Compound  Symmetry  Case  Method  Remark  Surface energy σ [J/m^2]
(001)-oriented Hf2TiN3 surface  Immm, No. 71  18.7 Å thin film  GGA-PBEsol  -  3.2
hexagonal Ag2O  P-3m1  (10-10) surface, 11.1 Å film  GGA-PBE  -  0.7
(110)-oriented Mn2CuAl surface  Pmmm, No. 47  8.6 Å thin film  WC  doubtful: it includes the strain energy of another functional's geometry  1.9
Mg2Cd  Cmcm  (001) surface, 12.6 Å film  SevenNet-0 (machine-learned potential)  -  0.5